Computed values

When a sheet of BiSbS3 (Cm) (1 layer) is calculated with PBE+D3(BJ), the cleavage energy E_cl is 0.35 J/m2.

When the (11-20) surface of InGaAs2 (P3m1) (10.5 Å film) is calculated with GGA-PBEsol, the VBM depth below vacuum is 5.04 eV.